[PBE] CsKCd2Cl6 (Fm-3m) (remark: doubtful: it includes the strain energy of another functional's geometry): enthalpy of mixing ΔH_mix from the Pm-3m end members CsCdCl3 and KCdCl3 = 1.022 meV/atom